Task: estimate the HSE06-D3(BJ)//r2SCAN+rVV10 with a CCSD(T) cluster correction result for the etch step (*Si)(*SiH)2SiH + H2O(g) + H2O(g) → (*SiH)2SiH(OH) + *SiH + H2O(g) (H2O breaking the Si-Si back bond, with a second H2O as the proton's relay) on Si(110) with a single hydrogen atom chemisorbed on each first-layer silicon atom (1.25 nm² cell) (remark: r2SCAN+rVV10 missed its lab check on barriers; a higher saddle may lie on the way; a lower path may exist; the saddle covers only a later part of the step).
Answer: energy barrier from the adsorbed reactants to the transition state 1.98 eV and E(TS) − E(separated reactants) 1.52 eV

Task: estimate the ωB97M-V/SMD//B3LYP-D4 with 12 explicit outer waters and a learned potential's vibrations result for the aqueous conversion of [Hf(C6H10NO4)(OH)(H2O)2] (pentagonal bipyramidal, singlet, ligand bound by 2 alcohol O, 1 amine N and 1 carboxyl O) to [Hf(C6H10NO4)(OH)(H2O)3] (dodecahedral, singlet, ligand bound by 2 alcohol O, 1 amine N and 1 carboxyl O) (balanced by liquid water; ligand, in any protonation state: bicinate) (remark: not checked against measurements; unsure by about 10 kJ/mol).
Answer: standard Gibbs energy change at 25 °C 22.0 kJ mol⁻¹

Task: estimate the optB88-vdW//rev-vdW-DF2 result for the reaction Ir(MeCp)* → Ir* + (MeCp)* on Ir(100) (remark: this method puts whole depositions too far uphill).
Answer: reaction energy at infinite separation of the adsorbed species -0.02 eV

Q: What does LAK on r2SCAN geometries give for an H atom (of a hydroxyl; nearest O at 0.985 and 1.78 Å; its O has Ga at 1.88 Å (which has 4 O), Zn at 1.99 Å (4 O)) at interstitial H (charge -1; as a hydroxyl; nearest metals Zn at 2.4 Å, Ga at 2.5 Å, Ga at 2.6 Å, Zn at 2.6 Å and Ga at 2.9 Å) in amorphous Ga-Zn oxide (Ga:Zn = 1:1) (remark: such values missed their lab check, which had only other elements; a learned potential made the glass; metals trap two of the electrons)?
A: The ²H QCC (C_Q) is 0.229 MHz and the η$_{Q}$ is 0.08.

Q: What does rev-vdW-DF2 with HSE06 band edges give for a Bi-for-Ga substitution ($\mathrm{Bi_{Ga}}$) in 3C-GaP (with the pure elements as reservoirs) (remark: not checked against measurements)?
A: The defect formation enthalpy with the Fermi energy at midgap is 2.94 eV and the favoured charge state with the Fermi energy at the middle of the band gap is 0.00 e.

Task: estimate the ωB97X-D3(BJ) result for gaseous ScCl2(OSiMe3)⁺ (doublet, cation of: dichloro(trimethylsiloxo)scandium).
Answer: zero-point vibrational energy (ZPVE) 3.153 eV

Q: What does TASK give for the carbon interstitial (C_i) in the vicinity of the SiO$_{2}$–4H-SiC(1$\bar{1}$00) interface (5.7 Å into the amorphous SiO2 from interface 1, bonded to 1 O + 1 Si at charge +2, bonded to 1 O + 2 Si at charge -2) (remark: one site in one model; includes a wider rearrangement of the stack; its depth differs with its charge; the same calculation in HSE06 missed its lab check)?
A: The effective correlation energy U for defect charge q = +1 is 0.21 eV.

Q: What does CCSD(T)//ωB97X-D3(BJ) give for the gas-phase dissociation YCl2(NEtMe) → YCl(NEtMe) + Cl (remark: not checked against measurements)?
A: The dissociation energy at 0 K is 5.35 eV.